First-principles data

Al2PSb in R3m | PET-MAD-S 1.6 (machine-learned potential) | lowest ω_opt(Γ) (< 0 if imaginary) 75.66 1/cm
InGaAs2 in P3m1 | PBEsol | lowest ω_opt(Γ) (< 0 if imaginary) 43.83 1/cm
AlB2-type HfB₂ in No. 191, at 8 GPa | PET-OMAD-S (machine-learned potential) | lowest ω_opt(Γ) (< 0 if imaginary) 438.7 1/cm
InGaPAs in No. 156, -2.4% biaxial strain in the (0001) plane | GFN1-xTB (tight binding) | lowest ω_opt(Γ) (< 0 if imaginary) 34.17 1/cm
ZrSiC₂ in No. 156, -2% biaxial strain in the (0001) plane | PBEsol | lowest ω_opt(Γ) (< 0 if imaginary) -42.91 1/cm
YBiO4 in I41/amd | PBE | lowest ω_opt(Γ) (< 0 if imaginary) 34.91 1/cm
InS, 2D slab | MACE-MPA-0 (machine-learned potential) | lowest ω_opt(Γ) (< 0 if imaginary) 47.93 1/cm
CuBiNb₂O₆ in No. 25 | MACE-MPA-0 (machine-learned potential) | lowest ω_opt(Γ) (< 0 if imaginary) -108.9 1/cm